First-principles data

Crystal; Symmetry; System; Theory; Remark; Result
Ba2ZrTiO6; P4/mmm; -; r²SCAN; -; "lattice constant a 4.120 Å; lattice constant c 8.170 Å; density 6.103 g/cm³; mean distance to the nearest neighbour 2.182 Å; shortest distance from Zr to its first shell of neighbours 2.060 Å; longest distance from Zr to its first shell of neighbours 2.140 Å"
GaAlPSb; R3m, rhombohedral; -; MACE-MPA-0 (machine-learned potential); -; volume 25.2 Å³/atom
SiO2; Ima2, orthorhombic; +0.8% biaxial strain in the (001) plane; GGA-PBE; doubtful; hole mass (harmonic mean over directions) 3.913 m_e
Ca3GeS; Pm-3m; -; HSE; -; calculated band gap 0.43 eV
Cr4MnIn; P63mc, hexagonal; -; GGA-PBE; -; net magnetic moment 0.23 μB/atom
InGa3Se2S2; P3m1; +2% uniaxial strain along [11-20]; HSE06@PBE; -; calculated band gap 1.39 eV
ordered GaAs0.75Sb0.25; Cm, monoclinic; -; GGA-PBEsol; -; volume 24.1 Å³/atom
HgBe7S6Te2; P3m1, trigonal; -; SevenNet-0 (machine-learned potential); -; volume 17.7 Å³/atom